1. MgOSc₂ in R3m, (112̄0) face, 9.6-Å-thick slab: HSE06 hybrid DFT (remark: doubtful: it includes the strain energy of another functional's geometry) surface energy 1.09 J/m²
2. corundum-type dititanium trioxide in R3̄c, (112̄0) face, 10.1-Å-thick slab: r2SCAN meta-GGA surface energy 1.45 J/m²
3. Ti3Mo2Pt in P4/mmm, (110) surface, 6.7 Å film: HISS (remark: doubtful: it includes the strain energy of another functional's geometry) surface energy 2.43 J/m²
4. CdCl₃FRb₂ in Immm, (010) face, 12.9-Å-thick slab: HSE12s (remark: doubtful: it includes the strain energy of another functional's geometry) surface energy 0.20 J/m²
5. InPtZr in F4̄3m, (110) face, 11.2-Å-thick slab: SG4 (remark: doubtful: it includes the strain energy of another functional's geometry) surface energy 1.53 J/m²
6. NbO₃Sr in Pnma, (001) face, 11.3-Å-thick slab: TM (remark: doubtful: it includes the strain energy of another functional's geometry) surface energy 1.51 J/m²
7. half-Heusler RuSbZr, (110) face, 19.9-Å-thick slab: TM (remark: doubtful: it includes the strain energy of another functional's geometry) surface energy 1.67 J/m²
8. KO₄Rb₂Tc in I4̄, (100) face, 15.8-Å-thick slab: SevenNet-l3i5 (machine-learned potential) surface energy 0.17 J/m²
9. B₄Nb₃ in Immm, (100) face, 4.7-Å-thick slab: r2SCAN meta-GGA surface energy 3.33 J/m²
10. NOSc₂ in C2/c, (010) face, 12.5-Å-thick slab: r²SCAN+rVV10 surface energy 2.76 J/m²
11. NiRhY₄ in C2/c, (001) face, 5.0-Å-thick slab: PET-OMat-S (machine-learned potential) surface energy 0.85 J/m²
12. GaNi₆Zn₈ in R3̄, (101̄1) face, 11.1-Å-thick slab: HSE06 hybrid DFT (remark: doubtful: it includes the strain energy of another functional's geometry) surface energy 1.38 J/m²
13. CdSeTe₄Zn₄ in Imm2, (100) face, 6.4-Å-thick slab: PET-OMat-S (machine-learned potential) surface energy 0.25 J/m²
14. GaPdSc in P6̄2m, (101̄0) face, 18.9-Å-thick slab: WC (remark: doubtful: it includes the strain energy of another functional's geometry) surface energy 1.83 J/m²
15. As₃Ga₄In₂Sb₃ in P31m, (101̄0) face, 6.4-Å-thick slab: r²SCAN+SOC (remark: doubtful: it includes the strain energy of another functional's geometry) surface energy 0.53 J/m²
16. MoPdTa₂ in P4/mmm, (110) face, 9.1-Å-thick slab: PET-OMat-S (machine-learned potential) surface energy 2.13 J/m²